Calculated properties

According to ωB97M-V//ωB97X-D3(BJ), the gas-phase dissociation Zn(tBu)2⁻ → Zn(tBu)⁻ + tBu (remark: not checked against measurements; the ion is at best metastable) has a dissociation energy (T = 0 K) of 1.27 eV.
At the ωB97M-V//ωB97X-D3(BJ) level, the gas-phase dissociation GeMe3F⁺ → GeMe3⁺ + F (remark: not checked against measurements) shows a dissociation energy (T = 0 K) of 2.38 eV.
At the ωB97M-V//ωB97X-D3(BJ) level, the gas-phase reaction Sn(SH)₂⁻ → Sn(SH)⁻ + SH (remark: not checked against measurements) shows a dissociation energy (T = 0 K) of 3.13 eV.
At the ωB97M-V//ωB97X-D3(BJ) level, formation of the F⁺ fragment ion from gaseous TaF₃Cl₂⁺ by neutral loss of TaF₂Cl₂ (remark: not checked against measurements) shows a dissociation energy (T = 0 K) of 12.13 eV.
At the ωB97M-V//ωB97X-D3(BJ) level, the gas-phase dissociation ZnEtCl⁺ → ZnEt + Cl⁺ (remark: not checked against measurements) shows a dissociation energy (T = 0 K) of 8.12 eV.
At the ωB97M-V//ωB97X-D3(BJ) level, the gas-phase dissociation ZrCl2(NMe2)2⁺ → ZrCl2(NMe2)⁺ + NMe2 (remark: not checked against measurements) shows a dissociation energy (T = 0 K) of 2.74 eV.
At the ωB97M-V//ωB97X-D3(BJ) level, the gas-phase dissociation Zn(OiPr)2⁺ → Zn(OiPr) + OiPr⁺ (rearranged) (remark: not checked against measurements) shows a dissociation energy (T = 0 K) of 0.18 eV.
At the ωB97M-V//ωB97X-D3(BJ) level, CF₃⁻ loss from Ga(CF₃)₃⁻ to form Ga(CF₃)₂ in the gas phase (remark: not checked against measurements) shows a dissociation energy (T = 0 K) of 3.44 eV.
At the ωB97M-V//ωB97X-D3(BJ) level, the gas-phase dissociation HfCp2Cl⁺ → HfCpCl + Cp⁺ (remark: not checked against measurements; a ground state's spin is unsure; spin-contaminated) shows a dissociation energy (T = 0 K) of 6.95 eV.
At the ωB97M-V//ωB97X-D3(BJ) level, the fragmentation of gaseous CO₂⁺ to CO⁺ and a neutral O atom (remark: not checked against measurements) shows a dissociation energy (T = 0 K) of 5.97 eV.
At the ωB97M-V//ωB97X-D3(BJ) level, removal of one neutral oxygen atom from gaseous AsOCl₂⁻ to leave AsCl₂⁻ (remark: not checked against measurements; a ground state's spin is unsure) shows a dissociation energy (T = 0 K) of 5.68 eV.
At the ωB97M-V//ωB97X-D3(BJ) level, the gas-phase dissociation RhH(CO)⁻ → Rh(CO)⁻ + H (remark: not checked against measurements; unsure, as CCSD(T) disagrees) shows a dissociation energy (T = 0 K) of 3.05 eV.
According to ωB97M-V//ωB97X-D3(BJ), the gas-phase dissociation Hf(NH2)3⁻ → Hf(NH2)2⁻ + NH2 (remark: not checked against measurements) has a dissociation energy (T = 0 K) of 4.41 eV.
At the ωB97M-V//ωB97X-D3(BJ) level, the gas-phase dissociation ZnMePh⁻ → ZnPh⁻ + CH3 (remark: not checked against measurements; the ion is at best metastable) shows a dissociation energy (T = 0 K) of 1.69 eV.
According to ωB97M-V//ωB97X-D3(BJ), the gas-phase dissociation NbCl4(NHMe)⁺ → NbCl3(NHMe)⁺ + Cl (remark: not checked against measurements; the ion is at best metastable) has a dissociation energy (T = 0 K) of 1.41 eV.
At the ωB97M-V//ωB97X-D3(BJ) level, the gas-phase dissociation HfCl(NMe2)3⁺ → HfCl(NMe2)2 + NMe2⁺ (remark: not checked against measurements; a ground state's spin is unsure; the ion is taken intact, though it has a lower isomer) shows a dissociation energy (T = 0 K) of 5.57 eV.
According to ωB97M-V//ωB97X-D3(BJ), the gas-phase dissociation SiH2Me⁻ → SiH2 + CH3⁻ (remark: not checked against measurements) has a dissociation energy (T = 0 K) of 3.79 eV.
According to ωB97M-V//ωB97X-D3(BJ), the gas-phase dissociation ScCp2⁺ → ScCp⁺ + Cp (remark: not checked against measurements) has a dissociation energy (T = 0 K) of 4.70 eV.
At the ωB97M-V//ωB97X-D3(BJ) level, the gas-phase dissociation IrO2Br2⁺ → IrOBr2 + O⁺ (remark: not checked against measurements; unsure, as CCSD(T) disagrees) shows a dissociation energy (T = 0 K) of 7.13 eV.
At the ωB97M-V//ωB97X-D3(BJ) level, the gas-phase dissociation SiH3(OPh)⁻ → SiH2(OPh) + H⁻ (remark: not checked against measurements; the ion is at best metastable) shows a dissociation energy (T = 0 K) of 2.44 eV.
At the ωB97M-V//ωB97X-D3(BJ) level, formation of the O⁺ fragment ion from gaseous WO₂(OH)₂⁺ by neutral loss of WO(OH)₂ (remark: not checked against measurements) shows a dissociation energy (T = 0 K) of 9.94 eV.
At the ωB97M-V//ωB97X-D3(BJ) level, the gas-phase dissociation SiHCl2I⁻ → SiHClI + Cl⁻ (remark: not checked against measurements) shows a dissociation energy (T = 0 K) of 2.00 eV.
According to ωB97M-V//ωB97X-D3(BJ), the dissociation of Sc(NH₂)₂⁺ into Sc(NH₂)⁺ and NH₂ in the gas phase (remark: not checked against measurements; unsure, as CCSD(T) disagrees) has a dissociation energy (T = 0 K) of 4.15 eV.
According to ωB97M-V//ωB97X-D3(BJ), the gas-phase dissociation MoO(acac)⁻ → Mo(acac)⁻ + O (acac: acetylacetonato) (remark: not checked against measurements; spin-contaminated; a ground state's spin is unsure) has a dissociation energy (T = 0 K) of 7.40 eV.
At the ωB97M-V//ωB97X-D3(BJ) level, the gas-phase dissociation Ga(tBu)2⁺ → Ga(tBu) + tBu⁺ (remark: not checked against measurements) shows a dissociation energy (T = 0 K) of 2.01 eV.
At the ωB97M-V//ωB97X-D3(BJ) level, removal of one neutral bromine atom from gaseous PtBr₂(CO)⁻ to leave PtBr(CO)⁻ (remark: not checked against measurements) shows a dissociation energy (T = 0 K) of 1.81 eV.
According to ωB97M-V//ωB97X-D3(BJ), the gas-phase dissociation SeH(tBu)⁻ (in loosely held pieces) → Se(tBu) + H⁻ (remark: not checked against measurements; the ion is at best metastable) has a dissociation energy (T = 0 K) of 2.28 eV.
At the ωB97M-V//ωB97X-D3(BJ) level, the fragmentation of gaseous WOCl₃⁺ to WCl₃⁺ and a neutral O atom (remark: not checked against measurements; a ground state's spin is unsure) shows a dissociation energy (T = 0 K) of 7.01 eV.
According to ωB97M-V//ωB97X-D3(BJ), loss of I⁻ from gaseous CoI₂⁻ to give CoI (remark: not checked against measurements) has a dissociation energy (T = 0 K) of 2.74 eV.
At the ωB97M-V//ωB97X-D3(BJ) level, loss of H⁻ from gaseous HfH₃(SH)⁻ to give HfH₂(SH) (remark: not checked against measurements) shows a dissociation energy (T = 0 K) of 3.37 eV.
According to ωB97M-V//ωB97X-D3(BJ), formation of the Cl⁺ fragment ion from gaseous WCl₅(SH)⁺ by neutral loss of WCl₄(SH) (remark: not checked against measurements) has a dissociation energy (T = 0 K) of 5.43 eV.
At the ωB97M-V//ωB97X-D3(BJ) level, formation of the Br⁺ fragment ion from gaseous AlH₂Br⁺ by neutral loss of AlH₂ (remark: not checked against measurements) shows a dissociation energy (T = 0 K) of 5.76 eV.